Simulation summary

Q: What does PBE+D3(BJ) give for MoWS2Se2 (P-6m2, no. 187) ((0001) plane strained biaxially by +1.5%)?
A: The cell length a is 3.259 angstrom, the c is 12.39 angstrom, the mass density is 7.314 g/cm³, the mean nearest-neighbour (NN) spacing is 2.477 angstrom, the minimum first-shell distance around Mo is 2.524 angstrom and the d_max from Mo to its first coordination shell is 2.524 angstrom.